Compound  Space group  Case  Functional  Remark  Result
Ga$_2$ScAsS$_3$  Cm  -  DFT (LDA)  -  volume 23.2 Å³ per atom
In7Sn2  P-31m  +1.6% biaxial strain in the (11-20) plane, other dimensions held  hybrid DFT (HSE06)  doubtful  density of states within about 0.2 eV of the Fermi level 0.415 states/eV per atom
CaYSeS  R3m  -  hybrid DFT (HSE06)  -  bulk modulus 72 GPa
RbNaGe$_2$H$_6$  Pm  in the unit cell of KNaGe$_2$H$_6$  SCAN0  -  calculated smallest direct gap 3.763 eV